Task: estimate the PET-OMat-S (machine-learned potential) result for LaEuMn2O6 [P4/mmm].
Answer: Hill shear modulus 85.21 GPa, modulus of elasticity (Hill average) 216.9 GPa, elastic tensor component C11 266.4 GPa, elastic tensor component C12 106.1 GPa, elastic tensor component C13 105.9 GPa and elastic tensor component C33 262.6 GPa

Q: What does PET-OMat-S (machine-learned potential) give for Lu5BiSe4 [Immm]?
A: The Hill shear modulus is 26.49 GPa, the modulus of elasticity (Hill average) is 70.97 GPa, the Poisson's ratio (Voigt–Reuss–Hill average) is 0.340, the longitudinal wave speed c_L in a polycrystal is 3.353 km s⁻¹, the transverse sound velocity v_t of the polycrystalline aggregate is 1.653 km s⁻¹ and the Debye temperature (elastic) is 191.6 K.

Q: What does MACE-MPA-0 (machine-learned potential) give for Ag2HfSe3 [Cmc21]?
A: The Hill shear modulus is 8.34 GPa, the modulus of elasticity (Hill average) is 22.92 GPa, the Poisson's ratio (Voigt–Reuss–Hill average) is 0.374, the longitudinal wave speed c_L in a polycrystal is 2.604 km s⁻¹, the transverse sound velocity v_t of the polycrystalline aggregate is 1.167 km s⁻¹ and the Debye temperature (elastic) is 128.3 K.

Q: What does r2SCAN give for KCaHgSb [P-43m] (on the lattice of KBaHgSb)?
A: The Hill shear modulus is 10.39 GPa, the modulus of elasticity (Hill average) is 24.43 GPa, the elastic tensor component C11 is 35.58 GPa, the elastic tensor component C12 is 1.08 GPa and the elastic tensor component C44 is 7.30 GPa.